DFT results

| Crystal | Space group | System | Theory | Remark | γ$_{surf}$ [J/m²] |
|---|---|---|---|---|---|
| In$_{2}$V$_{2}$O$_{7}$ (indium vanadium oxide) | #227 | (211)-oriented surface | r²SCAN | perhaps lowered by a distortion | 0.8 |
| Cu$_{2}$BeSnS$_{4}$ (copper beryllium tin sulfide) | #121 | (112)-oriented surface | r2SCAN+rVV10 | may be polar | 0.7 |
| NaCrP$_{2}$O$_{7}$ | #5 | (100)-oriented surface | r2SCAN+U | - | 0.8 |
| CdIn$_{2}$S$_{4}$ (cadmium indium sulfide) | #227 | (311)-oriented surface | r²SCAN | - | 0.5 |
| ordered MgTe$_{0.5}$Se$_{0.5}$ | #115 | (113)-oriented surface | r²SCAN | - | 0.6 |
| Hf$_{2}$ZnN (hafnium zinc nitride) | #63 | (001)-oriented surface | r²SCAN | - | 1.8 |
| CuHg2GaS4 | I-4 | (102) surface | r²SCAN | - | 0.4 |
| BiScTe$_{3}$ (bismuth scandium telluride) | #160 | (01$\bar{1}$8)-oriented surface | r²SCAN | - | 0.3 |
| Ba$_{8}$P$_{5}$Br | #82 | (100)-oriented surface | r2SCAN+rVV10 | perhaps lowered by a distortion | 0.8 |
| Sc$_{2}$ZnGe$_{2}$ (scandium zinc germanide) | #127 | (310)-oriented surface | r²SCAN | - | 1.2 |
| intermetallic Sc$_{2}$InSn$_{3}$ | #141 | (001)-oriented surface | r²SCAN | - | 0.7 |
| Mg2Ge2SbP3 | C2 | (100) surface | r²SCAN | - | 0.7 |
| BaInAs (barium indium arsenide) | #62 | (210)-oriented surface | r2SCAN+rVV10 | - | 0.6 |
| La$_{2}$GdO$_{3}$ (lanthanum gadolinium oxide) | #164 | (10$\bar{1}$3)-oriented surface | r²SCAN | - | 1.0 |
| Sr$_{3}$Nb$_{2}$O$_{8}$ (strontium niobium oxide) | #166 | (11$\bar{2}$3)-oriented surface | r2SCAN+rVV10 | - | 0.9 |
| ordered LiMg$_{0.25}$Hg$_{0.75}$ | #71 | (114)-oriented surface | r²SCAN | - | 0.6 |
| Ba$_{2}$SrTi$_{2}$O$_{7}$ (barium strontium titanium oxide) | #139 | (001)-oriented surface | r²SCAN | - | 0.4 |
| chalcopyrite MgSnP$_{2}$ | - | (102)-oriented surface | r2SCAN+rVV10 | - | 0.9 |
| TiTaC$_{2}$ (titanium tantalum carbide) | #123 | (110)-oriented surface | r²SCAN | - | 1.7 |
| Mn2Co5SiB2 | P4/mbm | (211) surface | r²SCAN | - | 2.7 |
| CuInTeS | I212121 | (110) surface | r2SCAN+rVV10 | - | 0.5 |
| PbY$_{2}$Te$_{4}$ (lead yttrium telluride) | #10 | (001)-oriented surface | r²SCAN | - | 0.2 |
| ScInS$_{3}$ (scandium indium sulfide) | #36 | (010)-oriented surface | r²SCAN | - | 0.0 |
| Nb$_{3}$GaN (niobium gallium nitride) | #63 | (132)-oriented surface | r²SCAN | - | 2.3 |
| K$_{6}$PbSe$_{4}$ (potassium lead selenide) | #186 | (11$\bar{2}$0)-oriented surface | r2SCAN+rVV10 | - | 0.3 |
| Hg$_{2}$BeTe$_{3}$ (mercury beryllium telluride) | #44 | (132)-oriented surface | r²SCAN | - | 0.2 |
| Na$_{3}$CuO$_{2}$ (sodium copper oxide) | #72 | (010)-oriented surface | r²SCAN | - | 0.8 |
| SrMgBi2 | I4/mmm | (118) surface | r²SCAN | - | 0.5 |
| intermetallic BaPd$_{2}$Bi | #62 | (101)-oriented surface | r²SCAN | - | 0.5 |
| MgNi$_{2}$Sb (magnesium nickel antimonide) | #225 | (221)-oriented surface, spin-restricted | GGA-PBEsol | perhaps lowered by a distortion | 1.0 |
| titanite-type CaAlTaO$_{5}$ | - | (11$\bar{2}$)-oriented surface | r²SCAN | - | 1.2 |
| double perovskite Ca$_{2}$MgIrO$_{6}$ | - | (10$\bar{1}$)-oriented surface | r²SCAN | - | 1.4 |